| formula | symmetry | method | result |
|---|---|---|---|
| Ba2Rh3 | P-3m1, trigonal | r2SCAN+rVV10 | permittivity at 633 nm (ε1) -5.2; permittivity at 633 nm (ε2) 12 |
| FrAgPaSe3 | Cmcm | r2SCAN+rVV10 | volume 31.2 Å³ per atom |
| Cu5Au2Zn | I4/mmm, tetragonal | DFT-r2SCAN | volume 13.2 Å³ per atom |
| Cr3NiB2 | Fmm2 | DFT-r2SCAN | field gradient Vzz (Ni) 3.37 ×10²¹ V/m²; field gradient's asymmetry (Ni) 0.13; quadrupole coupling size (Ni) 13.2 MHz; highest NQR line (Ni) 6.62 MHz; field gradient Vzz (B) 1.14 ×10²¹ V/m²; field gradient's asymmetry (B) 0.31 |
| epsilon-Co | P4_132, cubic | DFT-r2SCAN | electrons per atom (filled shells, Co 3d) 7.8; band centre from the Fermi level (filled shells, Co 3d) -2.96 eV |
| CaNiGeSi2 | I4mm | DFT-r2SCAN | electrons per atom (filled shells, Ni 3d) 8.9; band centre from the Fermi level (filled shells, Ni 3d) -2.83 eV; electrons per atom (filled shells, Ge 4s) 1.5; band centre from the Fermi level (filled shells, Ge 4s) -8.90 eV; electrons per atom (filled shells, Ge 4p) 3.2; band centre from the Fermi level (filled shells, Ge 4p) -3.70 eV |
| TaIrZn | P-62m, hexagonal | DFT-r2SCAN | states at the Fermi level 0.72 per eV per atom |
| V4NiRu5 | P4/mmm | DFT-r2SCAN | magnetisation 0.058 T; spin polarisation at Fermi level 49 % |
| Mn3Pd7 | C2/m | DFT-r2SCAN | net moment 0.00 μB per atom |
| KAgVBr6 | C2, monoclinic | r2SCAN+U+rVV10 | nearest neighbours (V–Br) 2.45 Å; nearest neighbours (Ag–Br) 2.61 Å; nearest neighbours (K–Br) 3.20 Å |
| AlNb2Te4 | P21/c | r2SCAN+rVV10 | band centre from the Fermi level (filled shells, Te 5p) -2.80 eV |
| PtRhSe4 | C2/m, monoclinic | r2SCAN+rVV10 | volume 19.9 Å³ per atom |
| Cu3ScTe3 | R-3 | DFT-r2SCAN | mean Bader basin volume (Sc) 12.1 Å³; mean Bader basin volume (Cu) 14.9 Å³; mean Bader basin volume (Te) 33.8 Å³ |
| RhTi2Se6 | C2/m, monoclinic | r2SCAN+rVV10 | elastic constant (C11) 43.4 GPa; elastic constant (C12) 19.9 GPa; elastic constant (C13) 36.3 GPa; elastic constant (C22) 123 GPa; elastic constant (C23) 21.7 GPa; elastic constant (C33) 63.0 GPa |
| LaPd2Sn3 | Pbcm, orthorhombic | DFT-r2SCAN | resistivity times mean free path along worst axis 45.7 ×10⁻¹⁶ Ω m² |
| Mg2Sn9O13 | C2/m, monoclinic | DFT-r2SCAN | shear modulus 38.9 GPa; Young's modulus 94.5 GPa; Poisson ratio 0.21; density 6.05 g/cm³; hydrostatic bulk modulus 46.5 GPa; universal anisotropy index 2.2 |